DFT results

BaAg2SnSe3Te in P1 (-3% biaxial strain in the (001) plane, other dimensions held) was studied in r2SCAN meta-GGA, where its theoretical VBM–CBM gap equals 0.38 eV. Within SOGGA11-X, SnAl₄SiTe₂ in I4̄, No. 82 is found to have a theoretical VBM–CBM gap of 3.13 eV. Within HSE06 hybrid DFT, Ba4Pt in Pm-3m (+1.5% biaxial strain in the (001) plane) is found to have a theoretical VBM–CBM gap of 0.00 eV. ordered Si₀.₅Ge₀.₃Sn₀.₂ in Cm, No. 8 (+1.5% strain applied along the [001] axis) was studied in r2SCAN meta-GGA, where its theoretical VBM–CBM gap equals 0.27 eV.